DFT results

crystal; theory; barrier height ΦBn [eV]
Zn (0001) deposited on polar orthorhombic hafnia-structured HfO2 (210); r2SCAN+rVV10 with HSE06 band edges; 2.39
Pd(111) on MgGa2O4(001) (spinel structure); r2SCAN+rVV10 with HSE06 band edges; 2.11